Computed values

* stepped silicon (001)-(2×1) surface, nonrebonded SB edge structure, all other surface sites capped by H, reaction SiH3CH3(g) → SiH2CH3* + H* (dissociative adsorption) at two neighbouring atoms of a step's edge (bare Si and bare Si), surface supercell of 4.73 nm²: r2SCAN+rVV10 Si-Si distance at the transition state (a bond that the reaction forms) 3.17 Å, H-Si distance at the transition state (a bond that the reaction forms) 1.68 Å, Si-H distance at the transition state (a bond that the reaction breaks) 1.70 Å, lower bound on the transition state's imaginary frequency 114 cm-1
* clean Ge(001)-2x1, Si top layer, reaction Si2H6(g) → Si2H5* + H* (dissociative adsorption) at the two atoms of one dimer (bare Si and bare Si), surface supercell of 2.56 nm²: r2SCAN+rVV10 Si-Si distance at the transition state (a bond that the reaction forms) 2.94 Å, H-Si distance at the transition state (a bond that the reaction forms) 1.62 Å, Si-H distance at the transition state (a bond that the reaction breaks) 1.69 Å, lower bound on the transition state's imaginary frequency 129 cm-1